According to PBEsol on r2SCAN geometries, the point defect Fe_Hf in HfC [#225] (remark: not checked against measurements) has a defect formation energy of dissolved Fe, chemical potentials fixed by bulk Fe and bulk Hf of 4.94 eV.

According to r²SCAN, F solute atom at the [001] symmetric tilt Σ5 (310) grain boundary in face-centred cubic Au (substituting for Au 1.3 Å from the boundary plane, one solute atom per 0.54 nm²) (remark: this method missed its lab check) has an E_seg relative to a substitutional site in bulk Au (negative if bound) of -0.17 eV.

At the GGA-PBEsol level, barium and niobium co-doped o-HfO2 (Pbcn), dopant contents 3.12% Ba and 6.25% Nb of cation sites (stress-free, one quasi-random Hf29Nb2BaO64 cell) (remark: not checked against measurements) shows a shortest axis of the pseudocubic unit cell of 4.922 Å, an intermediate axis length of the pseudocubic unit cell of 5.201 Å and a longest cell edge in the pseudocubic setting of 5.707 Å.

At the DD-r2SCAN level, the In_Hf–H_i complex in monoclinic HfO2 (in its lowest form at each charge) (remark: not checked against measurements) shows a relaxation volume at charge +1, Fermi level at the top of the valence band of 4.1 Å^3 and a defect relaxation volume in charge state +1 at EF = E_CBM of 5.3 Å^3.

At the LC-ωPBE-D3(BJ)/SMD//B3LYP-D4 level, the aqueous Si(OH)2F-OSiH3 + HF reaction (Si–O cleavage, SiO2 cluster model) (2 further explicit waters, etchant at 1 mol/L, associative path) (remark: this method missed its lab check) shows a Gibbs energy change ΔG for forming the prereaction complex from the separated reactants at 25 °C of 19.2 kJ/mol, a G_rel of the 1st TS (Si–F formation with 2-fold H transfer, 25 °C, separated reactants as reference) of 50.9 kJ/mol, a Gibbs free energy at 25 °C of adduct intermediate Int1 referenced to the infinitely separated reactants of 34.2 kJ/mol, a ΔG of TS2 vs. separated reactants (H transfer, 25 °C) of 38.2 kJ/mol, a ΔG(IM2) relative to isolated reactants (adduct, T = 25 °C) of 39.9 kJ/mol and a G(TS3, Si-O breaking) − ΣG(isolated reactants) at 25 °C of 45.3 kJ/mol.

At the HSE level, the point defect Sr_La in rhombohedral LaAlO3 (in its lowest form at each charge) (remark: rough, as the host's stress is far from linear; the supercell may bias an open shell's anisotropy; not checked against measurements) shows an algebraically smallest eigenvalue of Pij, the elastic dipole tensor, in the 0 charge state (positive if the crystal expands) of -3.0 eV, a second-largest principal component of the elastic dipole tensor for charge state 0 (positive if the defect expands the lattice) of 2.1 eV and a P1 in the 0 charge state (elastic dipole principal values ordered P1 ≥ P2 ≥ P3, positive for dilatation of the crystal) of 3.3 eV.

According to HSE06 on r2SCAN+rVV10 geometries, zinc-blende-type Al0.67Sc0.33N alloyed with Mg and Si at cation fractions of 8.33% and 8.33%, respectively (stress-free, one quasi-random Al24Sc16Si4Mg4N48 cell) (remark: not checked against measurements) has a total energy difference with respect to the wurtzite phase of 91.4 meV per formula unit.

At the r2SCAN+rVV10 level, MoO2Cl2 on the SrO-terminated, hydroxylated tetragonal SrTiO3(001) surface (3.3 nm⁻² OH bridging two Sr atoms, 3.3 nm⁻² lattice OH) (coverage 0.83 per nm², intact) (remark: not checked against measurements; the real surface's reconstruction is left out; the surface is metastable, as it has a lower form; at best metastable, as a reacted form is lower in r2SCAN+rVV10) shows an adsorption energy E_ads (negative = exothermic) of -3.43 eV.